Simulation summary

Cu₂HgTiSe₄(100) surface (P4̄2m) was studied in DFT-r2SCAN, where its ionization potential equals 5.01 eV.